Calculated properties

bare W(110) versus amorphous SiO2 with 4.1 OH per nm², initial uptake of AlCl3 after the inhibitor (dimethylamino)trimethylsilane (100 Pa; a full layer wherever it stays), precursor at 10 Pa by transition-state theory on r2SCAN+rVV10 (no better than guessing on published processes) (remark: this method missed its lab check on sticking probabilities; first steps on ideal surfaces, not a film's selectivity; one patch of a glass that a learned potential made; the reference surface relaxed to a lower form; the slab has a lower form; this approach missed its lab check on selectivity; uptake on SiO2 may be too high; uptake on W(110) is rough) => log10 of the uptake rate ratio of W(110) to SiO2 at 150 °C 9.0, log10 of the uptake rate ratio of W(110) to SiO2 at 250 °C 8.2